Simulation summary

Within r2SCAN, a neutral V(Sr) center in α-SrSiO₃ (space group C2/c, #15) (4c site (0.25, 0.25, 0), under Sr-rich conditions) is found to have an E_f of 11.62 eV.

Within r²SCAN+U, a neutral Vac(O) center in calcite-type VBO₃ (under oxygen-rich conditions) is found to have an E_f of 6.79 eV.

A neutral V(Zn) center in defect chalcopyrite ZnGa₂Te₄ (under zinc-rich conditions) was studied in r²SCAN+rVV10, where its E_f equals 2.38 eV.

A neutral V(S) center in AgCr₂S₄ (space group Fd-3m, #227) (under sulfur-rich conditions) was studied in r2SCAN, where its E_f equals 1.43 eV.

Within r2SCAN, a neutral V(Mg) center in MgSc₂S₄ (space group Fd-3m, #227) (under magnesium-rich conditions) is found to have an E_f of 5.91 eV.

A neutral V(Ni) center in SrNi₂As₂ (space group I4/mmm, #139) (under nickel-rich conditions) was studied in r2SCAN, where its E_f equals 0.56 eV.

A neutral Ru vacancy in CaRu2As2 (space group I4/mmm) (Ru-rich) was studied in r2SCAN, where its E_f equals 0.75 eV.

A neutral V(P) center in CaAgP (space group P-62m, #189) (Wyckoff position 1a at (0, 0, 0), P-rich limit) was studied in r2SCAN, where its E_f equals 2.53 eV.

A neutral V(Eu) center in EuRh₂P₂ (space group I4/mmm, #139) (under europium-rich conditions) was studied in r2SCAN, where its E_f equals 3.32 eV.

Within r²SCAN+rVV10, a neutral V(Bi) center in Sr₂Bi₂O₂Te₃ (space group C2/m, #12) (under bismuth-rich conditions) is found to have an E_f of 3.20 eV.

Within r2SCAN, a neutral V(La) center in LaCrGe₃ (space group P6₃/mmc, #194) (under lanthanum-rich conditions) is found to have an E_f of 3.01 eV.

A neutral Ca vacancy in Ca2ZnAsP (space group Cmc21) (site 4a at 0 0.03 0, Ca-rich) was studied in r2SCAN, where its E_f equals 4.21 eV.

Within r2SCAN, a neutral V(Rh) center in WRh₃ (space group P6₃/mmc, #194) (under rhodium-rich conditions) is found to have an E_f of 2.46 eV.

Within r²SCAN+U+rVV10, a neutral V(F) center in CrF₅ (space group Pbcm, #57) (Wyck. 4d, frac. coords [0.02, 0.02, 0.25], F-rich regime) is found to have an E_f of 1.57 eV.

A neutral Si vacancy in Ca4Al2Si2O11 (space group C2) (Si-rich) was studied in r2SCAN, where its E_f equals 12.50 eV.

A neutral V(In) center in corundum-type In₂S₃ (under indium-rich conditions) was studied in r2SCAN, where its E_f equals 4.51 eV.